First-principles data

WVZrC2 (space group R3m)
functional: PET-OMAD-S (machine-learned potential)
remark: without LO-TO splitting
highest zone-center phonon frequency: 674 cm-1

WTiNb2Ta2N6 (space group P-6)
functional: PBE
density: 10.66 g/cm³
mean distance to the nearest neighbour: 2.075 Å
lattice constant a: 5.192 Å
lattice constant c: 5.763 Å
mean distance from the Ti site to its 6 nearest neighbours: 2.140 Å

CoMnSc12Te4 (space group P-62m)
functional: SevenNet-l3i5 (machine-learned potential)
volume: 22 Å³/atom

LiYOSe (space group P3m1)
functional: PBE
volume: 19 Å³/atom

Ni2FeMn (space group Pmmm), +2% biaxial strain parallel to (100)
functional: PBE
lattice constant a: 2.590 Å
lattice constant b: 3.500 Å
lattice constant c: 5.361 Å
density: 7.796 g/cm³
mean distance to the nearest neighbour: 2.549 Å
shortest distance from Mn to its first shell of neighbours: 2.572 Å

AlGaInN3 (space group P3m1), under biaxial strain of -2.25% in the (0001) plane, other dimensions fixed
functional: LDA
mean electron effective mass: 0.15 m_e

ordered Ge0.25Si0.75 (space group Pmn21), -1.5% biaxial strain parallel to (010)
functional: HSE06@PBE
calculated smallest direct gap: 0.898 eV

CeScSi-type TiGdGe, -1% biaxial strain parallel to (001)
functional: PBEsol
density of states within about 0.2 eV of the Fermi level: 0.935 states/eV per atom
spin polarisation near the Fermi level: -11.09 %
largest spin moment on one atom: 7.027 μB
energy relative to the unstrained cell: 2.523 meV/atom
mean in-plane stress, positive in tension: -1.669 GPa

NiMo (space group Pm-3m), on the lattice of NiFe
functional: PBE
density of states within about 0.2 eV of the Fermi level: 1.356 states/eV per atom
mean Fermi velocity: 3.742 10⁵ m/s
largest spin moment on one atom: 0.000 μB

ordered In0.5Al0.5Sb (space group F-43m)
functional: PBEsol
lattice constant a: 12.67 Å
density: 5.033 g/cm³
mean distance to the nearest neighbour: 2.712 Å
shortest distance from In to another atom: 2.762 Å

In4Ag (space group P-6m2)
functional: PBEsol
formation energy: 0.0 eV/atom

ordered InP0.5As0.5 (space group P-4m2)
functional: PBE
lowest optical phonon at the zone centre (negative if imaginary): 58.12 cm⁻¹

SiC (space group P-6m2)
functional: rev-vdW-DF2
remark: doubtful
hole mass (harmonic mean over directions): 0.726 m_e
measured: SiC (α, P63mc): hole mass = 1 m_e (weighted average)

GaCuOSe (space group Pmm2), at 2 GPa
functional: PBE+D4
density of states within about 0.2 eV of the Fermi level: 0.493 states/eV per atom

ordered Sc0.5Al0.5N (space group R-3m), +2% biaxial strain parallel to (11-20)
functional: PW91
calculated band gap: 0.9 eV

B6NSb5 (space group P3m1)
functional: LDA
lowest optical phonon at the zone centre (negative if imaginary): -312.8 cm⁻¹

MoS2, 2D form, +3% uniaxial strain along the shortest lattice vector
functional: HSE06
electron affinity: 4.2 eV

ZrHfN2O (space group Cm), +3% biaxial strain parallel to (010)
functional: PBEsol
volume: 12 Å³/atom

AlIrRuTi (space group P4mm), +1.5% strain applied along the [001] axis
functional: PBEsol
lattice constant a: 3.030 Å
lattice constant c: 6.068 Å
density: 10.97 g/cm³
mean distance to the nearest neighbour: 2.607 Å
shortest distance from Ir to its first shell of neighbours: 2.637 Å
longest distance from Ir to its first shell of neighbours: 3.039 Å

ordered Ga0.5Al0.5Bi (space group Pmc21)
functional: rSCAN
remark: doubtful
density of states within about 0.2 eV of the Fermi level: 0.021 states/eV per atom

CaZnO2 (space group P-4m2), +1.5% biaxial strain in the (001) plane
functional: MACE-MPA-0+D3(BJ) (machine-learned potential)
lowest optical phonon at the zone centre (negative if imaginary): 165.2 cm⁻¹

AuCdIn8 (space group C222)
functional: SevenNet-l3i5 (machine-learned potential)
remark: without LO-TO splitting
highest zone-center phonon frequency: 127 cm-1

TaWS4 (space group P-6m2), +1.5% biaxial strain in the (0001) plane
functional: LDA
volume: 18 Å³/atom

ZrSiC2 (space group P63mc), -2% biaxial strain parallel to (0001)
functional: PBEsol
mean electron effective mass: 0.43 m_e